First-principles data

formula, space group, system, theory, remark, result
TaMoC₂, No. 160, -, r2SCAN meta-GGA, -, "density of states within about 0.2 eV of the Fermi energy 0.379 states/eV per atom; average Fermi velocity 5.080 10⁵ m/s; intraband plasma frequency ωp (isotropic average) 5.046 eV; bare in-plane plasma frequency ωp,ab 4.539 eV; unscreened plasma frequency along c 5.931 eV; ⟨ρλ⟩ (orientational average) 10.57 10⁻¹⁶ Ω m²"
SrPdP, P-6m2, -, r2SCAN meta-GGA, -, "density of states within about 0.2 eV of the Fermi energy 0.430 states/eV per atom; average Fermi velocity 6.210 10⁵ m/s; intraband plasma frequency ωp (isotropic average) 4.943 eV; bare in-plane plasma frequency ωp,ab 5.952 eV; unscreened plasma frequency along c 1.560 eV; ⟨ρλ⟩ (orientational average) 15.73 10⁻¹⁶ Ω m²"
SmCu₂Ge₂, No. 139, -, rMS-RPBEl, not the ground state, density of states within about 0.2 eV of the Fermi energy 1.383 states/eV per atom; spin polarisation in the vicinity of the Fermi level 77.77 %; maximum spin magnetic moment on a single atom 5.367 Bohr magnetons
CrGa₂S₄, No. 164, -, r2SCAN+rVV10, -, density of states within about 0.2 eV of the Fermi energy 0.520 states/eV per atom; spin polarisation in the vicinity of the Fermi level 76.84 %; maximum spin magnetic moment on a single atom 3.497 Bohr magnetons
TaIrRhAl, No. 119, -, optB88-vdW, -, density of states within about 0.2 eV of the Fermi energy 0.406 states/eV per atom; average Fermi velocity 3.449 10⁵ m/s
Nb₂Pd, No. 140, -, DFT-LDA, -, density of states within about 0.2 eV of the Fermi energy 1.138 states/eV per atom
MoPt2-type VPt2, Immm, +1% biaxial strain in the (001) plane, mBEEF, -, "density of states within about 0.2 eV of the Fermi energy 0.655 states/eV per atom; average Fermi velocity 4.854 10⁵ m/s; strain-induced change in total energy 4.810 meV atom⁻¹; average in-plane normal stress (+ tensile, − compressive) 4.922 GPa"
Ca₂CuO₃, No. 71, -1% biaxial strain in the (100) plane, DFT (PBEsol), -, "density of states within about 0.2 eV of the Fermi energy 0.114 states/eV per atom; strain-induced change in total energy 2.927 meV atom⁻¹; average in-plane normal stress (+ tensile, − compressive) -3.901 GPa"
VMo, No. 35, on the lattice of NbMo, r2SCAN meta-GGA, -, density of states within about 0.2 eV of the Fermi energy 1.110 states/eV per atom; intraband plasma frequency ωp (isotropic average) 5.776 eV; ⟨ρλ⟩ (orientational average) 7.532 10⁻¹⁶ Ω m²
L12 PtPd3, Pm-3m, -1% biaxial strain in the (001) plane, HSE06 hybrid DFT, -, "density of states within about 0.2 eV of the Fermi energy 1.369 states/eV per atom; strain-induced change in total energy 1.300 meV atom⁻¹; average in-plane normal stress (+ tensile, − compressive) -0.660 GPa"
Ti₂Pt₂Ni₂InAl, No. 115, at 9 GPa, DFT (PBEsol), -, density of states within about 0.2 eV of the Fermi energy 0.791 states/eV per atom
Sc₄Te₃, No. 166, -, r2SCAN+rVV10, -, density of states within about 0.2 eV of the Fermi energy 0.700 states/eV per atom
YAgAs, P63/mmc, on the lattice of YPdAs, r2SCAN+rVV10, -, density of states within about 0.2 eV of the Fermi energy 0.565 states/eV per atom
CuSn₂, No. 12, -, mBEEF, -, density of states within about 0.2 eV of the Fermi energy 0.350 states/eV per atom
AlB3N3Sb, Cm, -, AM05, -, density of states within about 0.2 eV of the Fermi energy 0.112 states/eV per atom
PdAuO₂, No. 166, on the lattice of PdGaO2, HSE12, -, density of states within about 0.2 eV of the Fermi energy 0.642 states/eV per atom; average Fermi velocity 3.807 10⁵ m/s